Calculated properties

| formula | symmetry | system | theory | single-axis r.m.s. atomic displacement √⟨u²⟩ of Zr at T = 298 K (r2SCAN meta-GGA) [angstrom] |
|---|---|---|---|---|
| Sc6Zr2N7 | Fm-3m | element: Zr | r2SCAN, harmonic | 0.052 |